{"formula": "bare W(110)", "case": "MoO2Cl2 adsorbed, 1.13 nm² cell", "xc": "RPBE//r2SCAN+rVV10", "remark": "not checked against measurements; the adsorbed molecule has a nearly broken bond", "molecular adsorption energy (negative if bound) [eV]": -2.73}
{"formula": "methyl-functionalized amorphous SiO2 (model of SiOCH) with 2.8 Si-CH3/nm² and 1.4 OH/nm²", "case": "Hf(NO3)4 adsorbed, 1.45 nm² cell", "xc": "optB88-vdW//r2SCAN+rVV10", "remark": "not checked against measurements; one patch of a glass that a learned potential made; the slab may have a lower form", "molecular adsorption energy (negative if bound) [eV]": -1.19}
{"formula": "a-HfO2 (6.7 OH/nm²)", "case": "HfI4 adsorbed on a full inhibitor layer of trimethoxy(propyl)silane (bound by Si(nPr)(OMe)3 + H* → SiC5H13O2* + CH4O; 2.5 per nm²), 1.19 nm² cell", "xc": "optB88-vdW//r2SCAN+rVV10", "remark": "not checked against measurements; one patch of a glass that a learned potential made", "molecular adsorption energy (negative if bound) [eV]": -0.74}
{"formula": "Cl-passivated Si(100)-2×1 with each dimer atom bonded to one Cl", "case": "butanethiol adsorbed, 1.18 nm² cell", "xc": "HSE06-D3(BJ)//r2SCAN+rVV10", "remark": "not checked against measurements", "molecular adsorption energy (negative if bound) [eV]": -0.39}
{"formula": "a-Al2O3 (7.2 OH/nm²)", "case": "acetic acid adsorbed, 1.11 nm² cell", "xc": "HSE06-D3(BJ)//r2SCAN+rVV10", "remark": "not checked against measurements; includes a surface proton's move; one patch of a glass that a learned potential made; the slab has a lower form", "molecular adsorption energy (negative if bound) [eV]": -1.42}
{"formula": "clean Cu(111)", "case": "(tert-butyl)(dimethylamino)dimethylsilane adsorbed, 0.88 nm² cell", "xc": "optB88-vdW//r2SCAN+rVV10", "remark": "not checked against measurements", "molecular adsorption energy (negative if bound) [eV]": -0.87}
{"formula": "TiN(111) + 1 ML O (next-layer N sites) + 1/3 ML H (on O)", "case": "pyridine adsorbed, 0.93 nm² cell", "xc": "optB88-vdW//r2SCAN+rVV10", "remark": "not checked against measurements", "molecular adsorption energy (negative if bound) [eV]": -0.91}
{"formula": "clean Mo(110)", "case": "trimethylgallium adsorbed on a full inhibitor layer of (dimethylamino)trimethylsilane (bound by SiMe3(NMe2) → SiC5H14N* + ½ H2; 2.0 per nm²), less one molecule per cell,, 1.54 nm² cell", "xc": "rev-vdW-DF2//r2SCAN+rVV10", "remark": "not checked against measurements", "molecular adsorption energy (negative if bound) [eV]": -1.66}
{"formula": "amorphous Si3N4 bearing 4.3 fluorine atoms and 4.3 NH groups per square nanometer", "case": "RuO4 adsorbed, 1.16 nm² cell", "xc": "optB88-vdW//r2SCAN+rVV10", "remark": "not checked against measurements; one patch of a glass that a learned potential made; the slab has a lower form", "molecular adsorption energy (negative if bound) [eV]": -0.62}
{"formula": "bare C54-TiSi2(001)", "case": "tetrakis(dimethylamido)hafnium adsorbed on a full inhibitor layer of trimethoxy(propyl)silane (bound by Si(nPr)(OMe)3 → SiC5H13O2* + CH3O*; 1.3 per nm²), less one molecule per cell,, 1.57 nm² cell", "xc": "rev-vdW-DF2//r2SCAN+rVV10", "remark": "not checked against measurements; the slab has a lower form", "molecular adsorption energy (negative if bound) [eV]": -3.20}
{"formula": "Si0.5Ge0.5(100)-(2×1) with the dangling bond of each dimer atom saturated by one H", "case": "SiH4 adsorbed, 1.22 nm² cell", "xc": "HSE06-D3(BJ)//r2SCAN+rVV10", "remark": "not checked against measurements; one random arrangement of the alloy", "molecular adsorption energy (negative if bound) [eV]": -0.31}
{"formula": "clean Ru(0001)", "case": "dichlorobis(cyclopentadienyl)hafnium adsorbed on a full inhibitor layer of bis(dimethylamino)dimethylsilane (bound by SiMe2(NMe2)2 → SiC6H17N2* + ½ H2; 1.9 per nm²), less one molecule per cell,, 1.57 nm² cell", "xc": "rev-vdW-DF2//r2SCAN+rVV10", "remark": "not checked against measurements", "molecular adsorption energy (negative if bound) [eV]": -1.04}
{"formula": "hydroxylated monoclinic ZrO2(-111) with 4.5 bridging OH nm⁻²", "case": "tetrakis(dimethylamido)hafnium adsorbed on a full inhibitor layer of acetic acid (bound by AcOH + OH* → C2H3O2* + H2O; 4.5 per nm²), less one molecule per cell,, 1.33 nm² cell", "xc": "ωB97M-V//r2SCAN+rVV10", "remark": "not checked against measurements", "molecular adsorption energy (negative if bound) [eV]": -1.17}
{"formula": "Cu native-oxide surrogate, Cu2O(100) with 5.6 bridging OH per square nanometer", "case": "bis(ethylcyclopentadienyl)ruthenium adsorbed on a full inhibitor layer of butylphosphonic acid (bound by BuPO3H2 + OH* → PC4H10O3* + H2O; 5.6 per nm²), less one molecule per cell,, 1.43 nm² cell", "xc": "optB88-vdW//r2SCAN+rVV10", "remark": "not checked against measurements; the reference layer relaxed to a lower form", "molecular adsorption energy (negative if bound) [eV]": -0.98}
{"formula": "amorphous-like RuO2 layer on Ru(0001) with 3.8 surface OH per nm² (modelling Ru's native oxide)", "case": "HfCl4 adsorbed on a full inhibitor layer of (dimethylamino)trimethylsilane (bound by SiMe3(NMe2) + H* → SiC3H9* + C2H7N; 2.5 per nm²), 1.57 nm² cell", "xc": "optB88-vdW//r2SCAN+rVV10", "remark": "not checked against measurements; its electronic state is in doubt; one patch of a glass that a learned potential made", "molecular adsorption energy (negative if bound) [eV]": -0.54}
{"formula": "amorphous WO3 with an OH density of 4.1 nm⁻², as a model of native W oxide", "case": "butanal adsorbed, 1.46 nm² cell", "xc": "HSE06-D3(BJ)//r2SCAN+rVV10", "remark": "not checked against measurements; one patch of a glass that a learned potential made", "molecular adsorption energy (negative if bound) [eV]": -0.99}